melt-quenched amorphous InGaZnO$_4$ (quench rate 3 K/ps), O atom (bonded to 1 In, 1 Ga and 2 Zn; 3.32 Å from the defect) at an O vacancy holding one H (charge +1; as H on metal; the missing O was bonded to 1 In and 2 Ga; nearest metals Ga at 1.5 Å, Ga at 2.0 Å, In at 2.5 Å, In at 3.2 Å and Ga at 3.6 Å)
functional: r2SCAN
remark: such values missed their lab check; a learned potential made the glass; includes a lasting rearrangement of the glass
C_Q(¹⁷O): -3.41 MHz
asymmetry η$_Q$ of the quadrupole coupling tensor: 0.52

non-crystalline In–Ga–Zn oxide with [In]:[Ga]:[Zn] = 1:1:2, O atom (bonded to 2 In, 1 Ga and 1 Zn; 2.74 Å from the defect) at interstitial H (charge +1; as a hydroxyl; nearest metals In at 2.5 Å, Zn at 2.5 Å, Zn at 2.5 Å, Ga at 2.9 Å and In at 3.2 Å)
functional: HSE06 on r2SCAN geometries
remark: such values missed their lab check; a learned potential made the glass
C_Q(¹⁷O): -3.72 MHz

amorphous In-Ga-Zn oxide (In:Ga:Zn = 5:1:6), O atom (bonded to 1 In, 1 Ga and 1 Zn; 2.94 Å from the defect) at interstitial H (charge -1; as H on metal; nearest metals Zn at 1.6 Å, In at 2.0 Å, Zn at 3.0 Å, Ga at 3.1 Å and Zn at 3.2 Å)
functional: LAK on r2SCAN geometries
remark: such values missed their lab check; a learned potential made the glass; usually not the lowest form at this charge
C_Q(¹⁷O): 4.46 MHz

non-crystalline In–Ga–Zn oxide with [In]:[Ga]:[Zn] = 2:1:3, O atom (bonded to 2 In, 1 Ga and 2 Zn; to 1 In, 1 Ga and 2 Zn without the defect; 3.50 Å from the defect) at an O vacancy holding one H (charge -1; as H on metal; the missing O was bonded to 1 In, 1 Ga and 2 Zn; nearest metals In at 1.9 Å, Ga at 1.9 Å, Zn at 2.4 Å, Zn at 2.4 Å and Zn at 3.4 Å)
functional: r2SCAN
remark: such values missed their lab check; a learned potential made the glass; it may ionize in a larger cell; metals trap two of the electrons, and in HSE06 such forms are almost never as stable as charge +1
C_Q(¹⁷O): -3.28 MHz
asymmetry η$_Q$ of the quadrupole coupling tensor: 0.33

non-crystalline In–Ga–Zn oxide with [In]:[Ga]:[Zn] = 1:2:1, O atom (bonded to 1 In, 1 Ga and 2 Zn; 3.14 Å from the defect) at an O vacancy holding one H (charge -1; as H on metal; the missing O was bonded to 1 In, 2 Ga and 1 Zn; nearest metals Zn at 1.8 Å, In at 2.2 Å, Ga at 2.4 Å, Ga at 3.1 Å and Zn at 3.4 Å)
functional: LAK on r2SCAN geometries
remark: such values missed their lab check; a learned potential made the glass; it may ionize in a larger cell; metals trap two of the electrons, and in HSE06 such forms are almost never as stable as charge +1
C_Q(¹⁷O): 2.22 MHz

non-crystalline In–Ga–Zn oxide with [In]:[Ga]:[Zn] = 2:3:1, O atom (bonded to 3 In; to 3 In and 1 Ga without the defect; 1.65 Å from the defect) at interstitial H (charge -1; as a hydroxyl; nearest metals Ga at 2.5 Å, Ga at 2.7 Å, In at 2.8 Å, In at 3.0 Å and Ga at 3.2 Å)
functional: HSE06 on r2SCAN geometries
remark: such values missed their lab check; a learned potential made the glass; it may ionize in a larger cell; metals trap two of the electrons, and in HSE06 such forms are almost never as stable as charge +1
C_Q(¹⁷O): 2.91 MHz

amorphous indium-zinc oxide (1:1 In:Zn), O atom (bonded to 3 In and 1 Zn; 3.78 Å from the defect) at interstitial H (charge -1; as H on metal; nearest metals In at 1.8 Å, In at 2.0 Å, In at 2.9 Å, In at 2.9 Å and In at 3.0 Å)
functional: r2SCAN
remark: such values missed their lab check; a learned potential made the glass; usually not the lowest form at this charge
C_Q(¹⁷O): 2.30 MHz
asymmetry η$_Q$ of the quadrupole coupling tensor: 0.74

non-crystalline In–Ga–Zn oxide with [In]:[Ga]:[Zn] = 4:1:1, O atom (bonded to 4 In; to 3 In without the defect; 3.63 Å from the defect) at interstitial H (charge -1; as a hydroxyl; nearest metals In at 2.4 Å, Zn at 2.6 Å, In at 2.8 Å, In at 2.8 Å and In at 3.1 Å)
functional: LAK on r2SCAN geometries
remark: such values missed their lab check; a learned potential made the glass; metals trap two of the electrons, and in HSE06 such forms are almost never as stable as charge +1; includes a lasting rearrangement of the glass
C_Q(¹⁷O): 1.48 MHz

amorphous indium-gallium oxide (3:1 In:Ga), O atom (bonded to 3 Ga; 3.33 Å from the defect) at an O vacancy holding one H (charge -1; as H on metal; the missing O was bonded to 1 In and 2 Ga; nearest metals Ga at 1.8 Å, In at 2.0 Å, Ga at 2.7 Å, Ga at 3.0 Å and Ga at 3.5 Å)
functional: HSE06 on r2SCAN geometries
remark: such values missed their lab check; a learned potential made the glass; it may ionize in a larger cell; metals trap two of the electrons, and in HSE06 such forms are almost never as stable as charge +1
C_Q(¹⁷O): 6.75 MHz

non-crystalline In–Ga–Zn oxide with [In]:[Ga]:[Zn] = 2:1:1, O atom (bonded to 1 In and 2 Ga; 3.27 Å from the defect) at an O vacancy holding one H (charge +1; as H on metal; the missing O was bonded to 1 In and 2 Ga; nearest metals Ga at 1.8 Å, In at 2.0 Å, Ga at 2.7 Å, Zn at 3.2 Å and In at 3.3 Å)
functional: LAK on r2SCAN geometries
remark: such values missed their lab check; a learned potential made the glass; the sign means little, as η is near 1
C_Q(¹⁷O): -4.78 MHz

amorphous gallium-zinc oxide (2:1 Ga:Zn), O atom (bonded to 3 Ga at 1.78 to 1.93 Å), quenched structure 1, no defects
functional: r2SCAN
remark: such values missed their lab check; a learned potential made the glass
C_Q(¹⁷O): 5.31 MHz
asymmetry η$_Q$ of the quadrupole coupling tensor: 0.35

amorphous In-Ga-Zn oxide (In:Ga:Zn = 4:2:3), O atom (bonded to 3 In and 1 Ga at 1.82 to 2.35 Å), defect-free, quenched sample 1
functional: r2SCAN
remark: such values missed their lab check; a learned potential made the glass
C_Q(¹⁷O): -2.70 MHz
asymmetry η$_Q$ of the quadrupole coupling tensor: 0.41

amorphous In-Ga-Zn oxide (In:Ga:Zn = 1:1:4), O atom (bonded to 1 In, 1 Ga and 1 Zn; 3.09 Å from the defect) at interstitial H (charge -1; as H on metal; nearest metals Zn at 1.7 Å, In at 2.0 Å, Zn at 2.4 Å, Zn at 3.1 Å and Ga at 3.3 Å)
functional: LAK on r2SCAN geometries
remark: such values missed their lab check; a learned potential made the glass; usually not the lowest form at this charge
C_Q(¹⁷O): 4.73 MHz

amorphous indium-gallium oxide (1:1 In:Ga), O atom (bonded to 3 In and 1 Ga at 1.98 to 2.32 Å), quenched structure 1, no defects
functional: r2SCAN with semicore states
remark: such values missed their lab check; a learned potential made the glass
C_Q(¹⁷O): 2.43 MHz

amorphous In-Ga-Zn oxide (In:Ga:Zn = 10:1:1), O atom (bonded to 4 In; 3.28 Å from the defect) at interstitial H (charge +1; as a hydroxyl; nearest metals In at 2.5 Å, In at 2.7 Å, Ga at 2.7 Å, In at 2.8 Å and In at 2.9 Å)
functional: HSE06 on r2SCAN geometries
remark: such values missed their lab check; a learned potential made the glass; includes a lasting rearrangement of the glass; the sign means little, as η is near 1
C_Q(¹⁷O): 1.82 MHz

amorphous form of Ga$_2$O$_3$, O atom (bonded to 3 Ga at 1.84 to 1.91 Å), quenched structure 4, no defects
functional: LAK on r2SCAN geometries
remark: such values missed their lab check; a learned potential made the glass
C_Q(¹⁷O): 6.85 MHz

non-crystalline In–Ga–Zn oxide with [In]:[Ga]:[Zn] = 1:3:2, O atom (bonded to 1 In, 1 Ga and 1 Zn at 1.81 to 2.11 Å) (the lower in coupling of 2 such), quenched structure 7, no defects
functional: r2SCAN
remark: such values missed their lab check; a learned potential made the glass
C_Q(¹⁷O): 5.30 MHz
asymmetry η$_Q$ of the quadrupole coupling tensor: 0.70

amorphous form of In$_2$O$_3$, O atom (bonded to 3 In at 2.09 to 2.11 Å), quenched structure 1, no defects
functional: LAK on r2SCAN geometries
remark: such values missed their lab check; a learned potential made the glass
C_Q(¹⁷O): 5.33 MHz

amorphous gallium-zinc oxide (1:1 Ga:Zn), O atom (bonded to 2 Ga and 2 Zn; 2.72 Å from the defect) at an O vacancy holding one H (charge +1; as H on metal; the missing O was bonded to 3 Ga; nearest metals Ga at 1.7 Å, Ga at 2.0 Å, Ga at 2.7 Å, Zn at 3.2 Å and Zn at 3.2 Å)
functional: HSE06 on r2SCAN geometries
remark: such values missed their lab check; a learned potential made the glass
C_Q(¹⁷O): 2.18 MHz

amorphous gallium-zinc oxide (1:5 Ga:Zn), O atom (bonded to 3 Zn; 3.74 Å from the defect) at an O vacancy (charge +2; the missing O was bonded to 4 Zn; nearest metals Zn at 2.3 Å, Zn at 2.7 Å, Zn at 2.8 Å, Zn at 3.4 Å and Zn at 3.7 Å)
functional: r2SCAN
remark: such values missed their lab check; a learned potential made the glass
C_Q(¹⁷O): 3.95 MHz
asymmetry η$_Q$ of the quadrupole coupling tensor: 0.27

non-crystalline In–Ga–Zn oxide with [In]:[Ga]:[Zn] = 3:1:2, O atom (bonded to 1 In and 2 Ga; 3.95 Å from the defect) at interstitial H (charge -1; as H on metal; nearest metals In at 1.8 Å, In at 2.1 Å, Zn at 2.6 Å, Ga at 3.1 Å and In at 3.2 Å)
functional: LAK on r2SCAN geometries
remark: such values missed their lab check; a learned potential made the glass; usually not the lowest form at this charge
C_Q(¹⁷O): 4.49 MHz

non-crystalline In–Ga–Zn oxide with [In]:[Ga]:[Zn] = 5:1:3, O atom (bonded to 4 In; 2.85 Å from the defect) at an O vacancy (charge +2; the missing O was bonded to 2 In and 1 Zn; nearest metals Zn at 2.0 Å, In at 2.4 Å, In at 2.5 Å, In at 3.4 Å and In at 3.5 Å)
functional: LAK on r2SCAN geometries
remark: such values missed their lab check; a learned potential made the glass
C_Q(¹⁷O): -2.55 MHz

amorphous gallium-zinc oxide (1:2 Ga:Zn), O atom (bonded to 4 Zn; 3.93 Å from the defect) at an O vacancy holding two H (charge +2; as one H on metal and a hydroxyl; the missing O was bonded to 2 Ga and 1 Zn; nearest metals Ga at 1.8 Å, Ga at 1.9 Å, Zn at 2.3 Å, Zn at 2.7 Å and Zn at 3.6 Å)
functional: HSE06 on r2SCAN geometries
remark: such values missed their lab check; a learned potential made the glass
C_Q(¹⁷O): -1.70 MHz